Simulation summary

Task: estimate the DFT-PBE result for LuRuB4 (space group Pbam).
Answer: DOS within ~0.4 eV of E_F 0.210 states/eV per atom

Task: estimate the DFT (LDA) result for HfRhGe (space group P-62m).
Answer: DOS within ~0.4 eV of E_F 0.592 states/eV per atom

Q: What does DFT-PBE give for Ti2AlN (space group Cmcm) (under -0.5% of biaxial strain in the (10-10) plane (on the ordered crystal's own axes))?
A: The DOS within ~0.4 eV of E_F is 0.438 states/eV per atom.

Q: What does DFT-PBE give for neutral antisite Co on the Ir sublattice (Co(Ir)) in IrCo2 (space group P-3m1) (27 atoms per supercell) (remark: not the ground state)?
A: The DOS within ~0.4 eV of E_F is 1.304 states/eV per atom, the spin polarisation in the vicinity of the Fermi level is -29.88 %, the net μ_spin per cell is 32.19 Bohr magnetons and the maximum site-projected spin moment is 1.701 Bohr magnetons.

Q: What does DFT-PBEsol give for the (010) surface of TiSe (space group Pnma) (3.4 Å film)?
A: The DOS within ~0.4 eV of E_F is 1.195 states/eV per atom.

Task: estimate the WC result for In substituting for Al in W3AlC2 (space group P63/mmc) (25% In).
Answer: DOS within ~0.4 eV of E_F 0.602 states/eV per atom

Task: estimate the DFT-PBEsol result for In substituting for Si in Mn2CdSi (space group P4/mmm) (25% In).
Answer: DOS within ~0.4 eV of E_F 0.670 states/eV per atom, spin polarisation in the vicinity of the Fermi level -39.18 %, net μ_spin per cell 18.7 Bohr magnetons and maximum site-projected spin moment 2.353 Bohr magnetons

Q: What does DFT-r2SCAN give for IrNi2Cu2Al5 (space group Cm)?
A: The DOS within ~0.4 eV of E_F is 0.343 states/eV per atom.

Task: estimate the DFT-PBEsol result for a C substitutional on N (C(N)) in HfMoN2 (space group P-6m2) (1-in-18 replacement).
Answer: DOS within ~0.4 eV of E_F 0.260 states/eV per atom

Q: What does DFT-PBEsol give for ordered Ti3Ta0.5Nb0.5Si4 (space group Cmmm)?
A: The DOS within ~0.4 eV of E_F is 0.590 states/eV per atom and the formation energy referenced to the Pmmm phases of Ti3TaSi4 and Ti3NbSi4 is -0.018 meV atom⁻¹.

Q: What does rev-vdW-DF2 give for WN (space group P63mc)?
A: The DOS within ~0.4 eV of E_F is 0.663 states/eV per atom.

Task: estimate the rSCAN result for 2H-NbS2 (space group P63/mmc) (remark: doubtful).
Answer: DOS within ~0.4 eV of E_F 0.668 states/eV per atom

Q: What does r2SCAN+rVV10 give for VTaO4 (space group Pmn21)?
A: The DOS within ~0.4 eV of E_F is 0.344 states/eV per atom, the spin polarisation in the vicinity of the Fermi level is 77.17 % and the maximum site-projected spin moment is 1.780 Bohr magnetons.

Q: What does PBE+D3(BJ) give for V substituting for Ta in TaMoS2Te2 (space group P-6m2) (1 in 4)?
A: The DOS within ~0.4 eV of E_F is 0.520 states/eV per atom, the spin polarisation in the vicinity of the Fermi level is -8.04 %, the net μ_spin per cell is 1.835 Bohr magnetons and the maximum site-projected spin moment is 0.909 Bohr magnetons.

Q: What does DFT-PBE give for IrRh2Co9 (space group P-62m)?
A: The DOS within ~0.4 eV of E_F is 1.125 states/eV per atom, the spin polarisation in the vicinity of the Fermi level is -33.75 %, the maximum site-projected spin moment is 1.771 Bohr magnetons and the formation energy referenced to the P-6m2 phases of IrCo3 and RhCo3 is -2.756 meV atom⁻¹.

Q: What does vdW-DF-cx give for a Zn substitutional on Ga (Zn(Ga)) (next to 2 Ga and 10 Pt) in Pt5Ga3 (space group Cmmm) (1-in-12 replacement)?
A: The DOS within ~0.4 eV of E_F is 0.282 states/eV per atom.